Calculated properties

As₂SSe₂ [R3̄m, No. 166] | r2SCAN+D3(BJ) | volume: 22.0 Å³/atom